First-principles data

Compound; Space group; Theory; Remark; Result
Sn6Cu3Co; P2_1/c; PBEsol; without LO-TO splitting; maximum zone-center phonon frequency (no LO-TO splitting) 249 cm⁻¹
VZnCd2Ga3; C2/m; r2SCAN; -; "Zn–neighbour distance averaged over the 10 closest atoms 2.808 Å; Cd–neighbour distance averaged over the 10 closest atoms 2.823 Å"